r2SCAN+rVV10, against HSE06's band edges run on zinc-blende BP, H interstitial finished: defect's donor level, below the conduction-band bottom = 0.95 eV, defect's deepest level, from the nearer band edge = 0.95 eV, formation energy of interstitial H⁺ at the valence-band top = 2.34 eV
DFT-HSE06 run on BCN [Cc] finished: theoretical least direct gap = 1.86 eV, density = 1.89 g/cm³, energy above competing phases = 90 meV/atom [experiment: BCN (hexagonal): density = 2.221 g/cm³ (powder, X-ray density, sample 3 of 3, X-ray diffraction)]
r2SCAN+rVV10 run on Cs2Sc4S5 [P-1], spin-unpolarized finished: formation energy = -1.9 eV/atom
DFT-PBEsol run on ordered Hf0.75Zr0.25C [Pm-3m] finished: density = 11.34 g/cm³, energy above competing phases = 3 meV/atom, states at Fermi level = 0.14 per eV per atom
r2SCAN+rVV10 run on CoNb2S6 [P-3m1] finished: volume = 18 Å³/atom
r2SCAN+rVV10 run on SrPb2S3 [C2/m] finished: density = 6.21 g/cm³, energy above competing phases = 14 meV/atom, cohesive energy = 4.17 eV/atom
RPBE run on RhBiSb [P21/c], (100) surface finished: adsorption energy of H by RPBE = -0.03 eV
DFT-r2SCAN run on CoN [F-43m] finished: largest atomic moment = 1.12 μB, magnetisation = 0.00 T, size of the spin polarisation at Fermi level = 0.00 %, lead of parallel spins over the best other order = -37 meV per magnetic atom
r2SCAN+rVV10 run on MgVS2 [R-3m] finished: volume = 17 Å³/atom
r2SCAN+rVV10 run on LaAcGaN3 [C2/c] finished: formation energy = -1.3 eV/atom
DFT-r2SCAN run on CoB [Pnma], (210) facet (remark: on (210), N next to B and Co, H to Co) finished: barrier to splitting gaseous NH3 in r2SCAN = 0.17 eV, barrier to splitting adsorbed NH3 in r2SCAN = 1.30 eV, transition-state energy for splitting NH3 in r2SCAN = 0.17 eV
DFT-r2SCAN run on Ac2Si2S7 [P21/c] finished: formation energy = -1.6 eV/atom
r2SCAN+rVV10 run on HfSb5Se12 [P-1] finished: bulk modulus = 20 GPa
DFT-r2SCAN run on ordered LiY7Sn0.5Si7.5 [Pmm2] finished: bulk modulus = 79 GPa
DFT-r2SCAN run on Nb29Se6S4 [C2/m] finished: shear modulus = 37 GPa, Young's modulus = 96 GPa
DFT-r2SCAN run on Hf4CN [R-3m], (10-17) facet finished: work function = 4.1 eV